{"formula": "B6N5P", "sg": "Cm, #8", "xc": "MACE-MPA-0 (machine-learned potential)", "volume [Å^3/atom]": 6.9}
{"formula": "P2Te2S", "case": "nanosheet", "xc": "DFT (r2SCAN)", "ionization potential (IP) [eV]": 4.62}